First-principles data

Calculations on IrNi [P4/mmm] with PET-OMAD-S (machine-learned potential) (remark: without LO-TO splitting) yield a highest zone-center phonon of 246 cm-1.

Calculations on ordered GaP0.2As0.2Sb0.6 [R3m] with PET-OMat-S (machine-learned potential) (remark: without LO-TO splitting) yield a highest zone-center phonon of 327 cm-1.

With hybrid DFT (HSE06), we obtain for Ag2As4Ba3Cd2 [P-3m1] a lowest optical phonon at the zone centre (negative if imaginary) of 36.06 cm⁻¹.

With MACE-MPA-0 (machine-learned potential), we obtain for AuMoTa2 [Fm-3m] a formation energy of 0.03 eV/atom.

With HSEsol, we obtain for WTiSi2C4 [P3m1] (remark: doubtful: the average over energy may be far from the value at the Fermi level itself, and can even change the other way) a density of states within about 0.2 eV of the Fermi level of 0.234 states/eV per atom.

Calculations on ordered In0.2Ga0.8As0.4Sb0.6 [Imm2] (+1% biaxial strain in the (001) plane) with DFT (PBEsol) yield a lowest optical phonon at the zone centre (negative if imaginary) of 40.90 cm⁻¹.

Calculations on MnNb2O6 [C2/m] with CHGNet 0.3.0 (machine-learned potential) yield a lowest optical phonon at the zone centre (negative if imaginary) of -68.40 cm⁻¹.

With DFT (LDA), we obtain for AlMo5 [Cmmm] a density of states within about 0.2 eV of the Fermi level of 0.960 states/eV per atom.

With DFT (PBEsol), we obtain for OTa [P4/nmm] (on the lattice of VO) a lowest optical phonon at the zone centre (negative if imaginary) of 162.6 cm⁻¹.

Calculations on HP-Bi2O3 [P31c] (+0.8% biaxial strain in the (0001) plane) with hybrid DFT (HSE06) yield a theoretical smallest direct gap of 2.745 eV, an energy relative to the unstrained cell of 0.503 meV/atom and a mean in-plane stress, positive in tension of 0.675 GPa. As measured, unstrained Bi2O3 (β, tetragonal, P-421c) has a band gap of 2.58 eV.

With DFT (PBEsol), we obtain for AsCuSe [Pnma] (remark: without LO-TO splitting) a highest zone-center phonon of 264 cm-1.

With PET-OMat-S (machine-learned potential), we obtain for Al2B5N6P [R3m] (-1.5% biaxial strain in the (0001) plane) a volume of 7.9 Å³/atom.